Simulation summary

Task: estimate the harmonic transition-state theory on RPBE//rev-vdW-DF2 result for the reaction RuCp(CO)2* → Ru(CO)2* + (Cp)* on Ru(0001) (remark: a ligand is bound by another atom than usual; a much lower path may exist; DFT didn't follow the whole path).
Answer: log10 kb (s⁻¹ per site, unit coverages) at 300 °C 6.1

Task: estimate the HSE06 ΔSCF on r2SCAN geometries result for the F(O)–Sc(Zr) pair in monoclinic ZrO2 [P21/c] (charge 0, on the O site with 3 Zr at 2.05 to 2.16 Å, atom: Sc with 6 O at 2.06 to 2.32 Å and 1 F at 2.18 Å, part of the defect) (remark: such values missed their lab check, which had only other elements).
Answer: Sc 2p core-level shift with respect to Sc_Zr in the -1 charge state 0.49 eV

Q: What does HSE06 on r2SCAN geometries give for an O atom (bonded to 1 In and 2 Ga; 3.74 Å from the defect) at interstitial H (charge -1; as a hydroxyl; nearest metals Ga at 2.4 Å, Ga at 2.7 Å, In at 2.7 Å, Ga at 2.8 Å and In at 3.2 Å) in a-In-Ga-O (cation ratio In:Ga = 1:5) (remark: such values missed their lab check; a learned potential made the glass; it may ionize in a larger cell; metals trap two of the electrons, and in HSE06 such forms are almost never as stable as charge +1)?
A: The ¹⁷O C_Q is 6.19 MHz.

Q: What does r2SCAN molecular dynamics give for the recoil ejection of Cl from the surface of hydroxylated monoclinic HfO2(001), with 7.6 bridging OH per nm², then modified (added HCl: 0.9 per nm²) (momentum imparted along the outward normal to the topmost atom, Cl, held to the surface by 1 Cl-Hf bond, 1.06 nm² surface cell at 0 K) (remark: not checked against measurements; it probably comes clear as an ion, and the cost of making it neutral is counted)?
A: The recoil energy threshold is 6.21 eV and the minimum recoil energy for ejection over the removal energy at frozen geometry is 1.10.